Calculated properties

- monoclinic SrBe(PO$_4$)(OH) in P2$_1$/c, #14: hybrid DFT (HSE06) calculated smallest direct band-gap energy E$_g$,dir 7.66 eV, mass density 3.36 g/cm^3
- orthorhombic Ca$_2$BiMnO$_6$ in Cmc2$_1$, #36: hybrid DFT (HSE06) calculated smallest direct band-gap energy E$_g$,dir 3.30 eV, mass density 4.97 g/cm^3, decomposition energy (negative if stable) 33 meV atom⁻¹
- orthorhombic Hf$_2$N$_2$Po in Immm, #71: r²SCANh calculated smallest direct band-gap energy E$_g$,dir 1.16 eV, calculated band gap with SOC 0.90 eV, mass density 10.01 g/cm^3, decomposition energy (negative if stable) 8 meV atom⁻¹
- orthorhombic Li$_3$BiZn$_2$O$_6$ in Fddd, #70: hybrid DFT (HSE06) calculated smallest direct band-gap energy E$_g$,dir 3.24 eV
- triclinic Li$_2$Mo$_3$Se$_4$ in P1, #1: hybrid DFT (HSE06) calculated smallest direct band-gap energy E$_g$,dir 2.10 eV, calculated band gap with SOC 2.02 eV
- monoclinic GdCd$_7$Zn$_8$AsTe$_7$Se$_8$ in Cm, #8: hybrid DFT (HSE06) calculated smallest direct band-gap energy E$_g$,dir 1.78 eV
- Bi2WO6 in P2/c: hybrid DFT (HSE06) calculated smallest direct band-gap energy E$_g$,dir 3.63 eV, calculated band gap with SOC 3.22 eV
- Ba2Zn(BO3)2 in C2/m: hybrid DFT (HSE06) calculated smallest direct band-gap energy E$_g$,dir 5.59 eV, calculated band gap with SOC 5.57 eV
- monoclinic W$_3$S$_{11}$ in P2$_1$/m, #11: hybrid DFT (HSE06) calculated smallest direct band-gap energy E$_g$,dir 0.74 eV, calculated band gap with SOC 0.70 eV
- monoclinic La$_2$CdNiO$_6$ in P2$_1$/c, #14: hybrid DFT (HSE06) calculated smallest direct band-gap energy E$_g$,dir 2.64 eV, calculated band gap with SOC 2.26 eV
- monoclinic KY$_2$InSe$_4$ in P2/m, #10: r²SCAN+rVV10 calculated smallest direct band-gap energy E$_g$,dir 1.38 eV
- triclinic BiW$_2$Se$_2$S$_2$BrCl$_2$ in P1, #1: hybrid DFT (HSE06) calculated smallest direct band-gap energy E$_g$,dir 1.94 eV